Calculated properties

crystal, symmetry, functional, result
NiCoTe2, P-4m2, r2SCAN+rVV10, Co–Te nearest-neighbor distance 2.50 Å; Ni–Te nearest-neighbor distance 2.50 Å
Pd₆Ba₃Sb₂As, #164, r2SCAN+rVV10, interband contribution to ε_2 at 3 eV 9.4; interband contribution to ε_2 at 5 eV 5.4